Calculated properties

Task: estimate the RPBE + a wind-force scattering model result for the jump of one host Ni atom into a neighboring Ni vacancy in Ni5Al3 (Cmmm) (2.64 Å jump with fractional vector 0.03, -0.25, 0.5, from the 4e Ni site to the 4h Ni site, with the a axis shorter than b) (remark: the same calculation in r2SCAN missed its lab check; its sign is often wrong in transition metals).
Answer: electron-wind parameter K = ρZ_wind for I ∥ jump vector, counted negative when the wind drives the atom along the electron flow -57 μΩ cm

Task: estimate the r²SCAN + a wind-force scattering model result for the exchange of a solute W atom with a neighboring Rh vacancy in Rh (Fm-3m) (jump vector (0, 0.5, 0.5) in fractional coordinates, jump length 2.69 Å) (remark: this method missed its lab check; its sign is often wrong in transition metals).
Answer: electron-wind parameter K = ρZ_wind for I ∥ jump vector, counted negative when the wind drives the atom along the electron flow 122 μΩ cm

Task: estimate the LAK + a wind-force scattering model result for the jump of one solute Zr atom into a neighboring Cu vacancy in Cu (Fm-3m) (2.53 Å jump with fractional vector 0, 0.5, 0.5) (remark: the same calculation in r2SCAN missed its lab check; may depend on the cell's size).
Answer: electron-wind parameter K = ρZ_wind for I ∥ jump vector, counted negative when the wind drives the atom along the electron flow -243 μΩ cm

Q: What does r²SCAN + a wind-force scattering model give for the jump of one host Ni atom into a neighboring Ni vacancy in Ni2Si (Pnma) (2.54 Å jump with fractional vector -0.29, -0.5, 0.15, from the 4c Ni site whose nearest neighbor is Si at 2.32 Å to the 4c Ni site whose nearest neighbor is Si at 2.29 Å) (remark: this method missed its lab check; its sign is often wrong in transition metals)?
A: The electron-wind parameter K = ρZ_wind for I ∥ jump vector, counted negative when the wind drives the atom along the electron flow is -138 μΩ cm, the wind effective valence times resistivity, K, for current flow parallel to a (negative sign for a wind force along the electron flow) is -106 μΩ cm, the electron-wind coefficient K = Z*_wind ρ for current along b (negative for a push along the electron flow) is -169 μΩ cm and the electron-wind coefficient K = Z*_wind ρ for current along c (negative for a push along the electron flow) is -99 μΩ cm.

Q: What does RPBE + a wind-force scattering model give for the hop of a host Zr atom into an adjacent Zr vacancy in Zr2Si (I4/mcm) (jump vector (-0.32, 0, -0.5) in fractional coordinates, jump length 3.38 Å) (remark: the same calculation in r2SCAN missed its lab check; not relaxed in its magnetic state; the calculated sign isn't robust; its sign is often wrong in transition metals)?
A: The electron-wind parameter K = ρZ_wind for I ∥ jump vector, counted negative when the wind drives the atom along the electron flow is 105 μΩ cm.

Q: What does RPBE + a wind-force scattering model give for the hop of a host Si atom into an adjacent Si vacancy in MoSi2 (I4/mmm) (jump vector (-0.5, -0.5, -0.17) in fractional coordinates, jump length 2.63 Å) (remark: the same calculation in r2SCAN missed its lab check; the scattering model may not suit this case; may be far off, as the crystal has few carriers; its sign is often wrong in transition metals)?
A: The electron-wind parameter K = ρZ_wind for I ∥ jump vector, counted negative when the wind drives the atom along the electron flow is 40 μΩ cm.

Q: What does PBEsol + a wind-force scattering model give for the jump of one solute Co atom into a neighboring Ta vacancy in Ta (Im-3m) (2.86 Å jump with fractional vector 0.5, 0.5, 0.5) (remark: the same calculation in r2SCAN missed its lab check; its sign is often wrong in transition metals)?
A: The electron-wind parameter K = ρZ_wind for I ∥ jump vector, counted negative when the wind drives the atom along the electron flow is 72 μΩ cm.

Q: What does PBEsol + a wind-force scattering model give for the hop of a host Nb atom into an adjacent Nb vacancy in Nb3Al (Pm-3n) (jump vector (-0.25, 0.5, -0.25) in fractional coordinates, jump length 3.18 Å) (remark: the same calculation in r2SCAN missed its lab check; the lattice has imaginary phonons in one or more functionals; its sign is often wrong in transition metals)?
A: The electron-wind parameter K = ρZ_wind for I ∥ jump vector, counted negative when the wind drives the atom along the electron flow is -58 μΩ cm.

Task: estimate the RPBE + a wind-force scattering model result for the hop of a host Si atom into an adjacent Si vacancy in VSi2 (P6_222) (jump vector (0.33, -0.35, 0) in fractional coordinates, jump length 2.65 Å) (remark: the same calculation in r2SCAN missed its lab check; the calculated sign isn't robust; its sign is often wrong in transition metals).
Answer: electron-wind parameter K = ρZ_wind for I ∥ jump vector, counted negative when the wind drives the atom along the electron flow -28 μΩ cm

Task: estimate the r²SCAN + a wind-force scattering model result for the hop of a host Si atom into an adjacent Si vacancy in ZrSi (Cmcm) (jump vector (0, 0, -1) in fractional coordinates, jump length 3.76 Å) (remark: this method missed its lab check; its sign is often wrong in transition metals).
Answer: electron-wind parameter K = ρZ_wind for I ∥ jump vector, counted negative when the wind drives the atom along the electron flow 209 μΩ cm

Task: estimate the PBEsol + a wind-force scattering model result for the jump of one host Al atom into a neighboring Al vacancy in Al3Ta (I4/mmm) (2.71 Å jump with fractional vector -0.5, -0.5, 0, from the 4d Al site to an equivalent one, D022 structure) (remark: the same calculation in r2SCAN missed its lab check; may be far off, as the crystal has few carriers; its sign is often wrong in transition metals).
Answer: electron-wind parameter K = ρZ_wind for I ∥ jump vector, counted negative when the wind drives the atom along the electron flow -69 μΩ cm

Task: estimate the r²SCAN + a wind-force scattering model result for the exchange of a solute Re atom with a neighboring Ru vacancy in Ru (P6_3/mmc) (jump vector (0.33, 0.67, 0.5) in fractional coordinates, jump length 2.64 Å) (remark: this method missed its lab check; its sign is often wrong in transition metals).
Answer: electron-wind parameter K = ρZ_wind for I ∥ jump vector, counted negative when the wind drives the atom along the electron flow 185 μΩ cm, electron-wind coefficient K = Z*_wind ρ for current along c (negative for a push along the electron flow) 200 μΩ cm and electron wind force coefficient K, ρZ*_wind, for I ⊥ c axis (negative if the atom is driven along the electron flow) 159 μΩ cm

Task: estimate the r²SCAN + a wind-force scattering model result for the exchange of a solute Co atom with a neighboring Nb vacancy in Nb (Im-3m) (jump vector (0.5, 0.5, 0.5) in fractional coordinates, jump length 2.86 Å) (remark: this method missed its lab check; rough, as its electronic state may switch along the path; its sign is often wrong in transition metals).
Answer: electron-wind parameter K = ρZ_wind for I ∥ jump vector, counted negative when the wind drives the atom along the electron flow 75 μΩ cm

Task: estimate the RPBE + a wind-force scattering model result for the hop of a host Al atom into an adjacent Al vacancy in Al3Ti (I4/mmm) (2.71 Å hop from the Al 4d site to a symmetry-equivalent site, Δr = (-0.5, -0.5, 0) in fractional coordinates, D022 phase) (remark: the same calculation in r2SCAN missed its lab check; the scattering model may not suit this case; its sign is often wrong in transition metals).
Answer: electron-wind parameter K = ρZ_wind for I ∥ jump vector, counted negative when the wind drives the atom along the electron flow -127 μΩ cm

Q: What does PBEsol + a wind-force scattering model give for the hop of a host Al atom into an adjacent Al vacancy in Al2Ca (Fd-3m) (jump vector (0, 0.25, 0.25) in fractional coordinates, jump length 2.82 Å) (remark: the same calculation in r2SCAN missed its lab check)?
A: The electron-wind parameter K = ρZ_wind for I ∥ jump vector, counted negative when the wind drives the atom along the electron flow is -288 μΩ cm.

Task: estimate the r²SCAN + a wind-force scattering model result for the hop of a host Si atom into an adjacent Si vacancy in Mo5Si3 (I4/mcm) (Si(8h) → equivalent site, d = 3.33 Å, fractional (Δx, Δy, Δz) = (0.17, -0.17, -0.5)) (remark: this method missed its lab check; the calculated sign isn't robust; its sign is often wrong in transition metals).
Answer: electron-wind parameter K = ρZ_wind for I ∥ jump vector, counted negative when the wind drives the atom along the electron flow -18 μΩ cm, electron-wind coefficient K = Z*_wind ρ for current along c (negative for a push along the electron flow) 55 μΩ cm and electron wind force coefficient K, ρZ*_wind, for I ⊥ c axis (negative if the atom is driven along the electron flow) -104 μΩ cm

Q: What does r²SCAN + a wind-force scattering model give for the hop of a host Si atom into an adjacent Si vacancy in RuSi (Pm-3m) (jump vector (1, 0, 0) in fractional coordinates, jump length 2.91 Å) (remark: this method missed its lab check; the calculated sign isn't robust; its sign is often wrong in transition metals)?
A: The electron-wind parameter K = ρZ_wind for I ∥ jump vector, counted negative when the wind drives the atom along the electron flow is -2 μΩ cm.

Q: What does RPBE + a wind-force scattering model give for the jump of one solute Mo atom into a neighboring Ir vacancy in Ir (Fm-3m) (2.72 Å jump with fractional vector 0, 0.5, 0.5) (remark: the same calculation in r2SCAN missed its lab check; not relaxed in its magnetic state; its sign is often wrong in transition metals)?
A: The electron-wind parameter K = ρZ_wind for I ∥ jump vector, counted negative when the wind drives the atom along the electron flow is 190 μΩ cm.

Q: What does PBEsol + a wind-force scattering model give for the hop of a host Y atom into an adjacent Y vacancy in Al3Y (P6_3/mmc) (jump vector (0.33, 0.67, 0.5) in fractional coordinates, jump length 4.29 Å) (remark: the same calculation in r2SCAN missed its lab check; may depend on the cell's size; its sign is often wrong in transition metals)?
A: The electron-wind parameter K = ρZ_wind for I ∥ jump vector, counted negative when the wind drives the atom along the electron flow is -285 μΩ cm.

Task: estimate the r²SCAN + a wind-force scattering model result for the hop of a host Si atom into an adjacent Si vacancy in LuSi (Cmcm) (jump vector (-1, 0, 0) in fractional coordinates, jump length 4.13 Å) (remark: this method missed its lab check; its sign is often wrong in transition metals).
Answer: electron-wind parameter K = ρZ_wind for I ∥ jump vector, counted negative when the wind drives the atom along the electron flow -229 μΩ cm

Task: estimate the r²SCAN + a wind-force scattering model result for the hop of a host Re atom into an adjacent Re vacancy in Re2Al (I4/mmm) (jump vector (0, 0, 0.34) in fractional coordinates, jump length 3.24 Å) (remark: this method missed its lab check; its sign is often wrong in transition metals).
Answer: electron-wind parameter K = ρZ_wind for I ∥ jump vector, counted negative when the wind drives the atom along the electron flow -734 μΩ cm

Q: What does LAK + a wind-force scattering model give for the hop of a host Si atom into an adjacent Si vacancy in TaSi2 (P6_222) (jump vector (0.32, 0.63, 0) in fractional coordinates, jump length 2.62 Å) (remark: the same calculation in r2SCAN missed its lab check; the calculated sign isn't robust; its sign is often wrong in transition metals)?
A: The electron-wind parameter K = ρZ_wind for I ∥ jump vector, counted negative when the wind drives the atom along the electron flow is 8 μΩ cm.

Task: estimate the LAK + a wind-force scattering model result for the exchange of a solute Ru atom with a neighboring Al vacancy in Al (Fm-3m) (jump vector (0, 0.5, 0.5) in fractional coordinates, jump length 2.83 Å) (remark: the same calculation in r2SCAN missed its lab check).
Answer: electron-wind parameter K = ρZ_wind for I ∥ jump vector, counted negative when the wind drives the atom along the electron flow -884 μΩ cm

Q: What does LAK + a wind-force scattering model give for the hop of a host Si atom into an adjacent Si vacancy in CaSi2 (R-3m) (Si(6c) → Si(6c) jump between equivalent sites, d = 2.43 Å, fractional displacement (-0.33, 0.33, -0.03), site with nearest neighbor Si at 2.43 Å) (remark: the same calculation in r2SCAN missed its lab check; the scattering model may not suit this case; may be far off, as the crystal has few carriers)?
A: The electron-wind parameter K = ρZ_wind for I ∥ jump vector, counted negative when the wind drives the atom along the electron flow is -193 μΩ cm.